Simulation summary

InGaZnO₄ in the amorphous state, Zn atom (bonded to 4 O; 3.30 Å from the defect) at an O vacancy (charge 0; the missing O was bonded to 1 In and 3 Zn; nearest metals Zn at 1.6 Å, In at 1.7 Å, Zn at 1.8 Å, Zn at 2.8 Å and Zn at 3.3 Å) by r²SCAN (remark: not checked against measurements; a learned potential made the glass; includes a lasting rearrangement of the glass; with the core hole its sign may differ) => initial-state Zn 1s binding-energy shift (relative to its element's mean in the defect-free film) -0.02 eV, initial-state Zn 1s binding-energy shift (relative to the same atom without the defect) -0.04 eV